Calculated properties

compound  system  theory  remark  mean electrostatic potential at layer 2's atoms minus layer 1's (from the bottom) [mV]  mean electrostatic potential at layer 3's atoms minus layer 2's (from the bottom) [mV]  mean electrostatic potential at layer 4's atoms minus layer 3's (from the bottom) [mV]  mean electrostatic potential at layer 5's atoms minus layer 4's (from the bottom) [mV]
a 5-layer stack of BN in Ab Bc Ca Ab Bc stacking  sites lettered from the bottom, anions in capitals  rev-vdW-DF2  not checked against measurements  163.0  143.1  140.1  108.0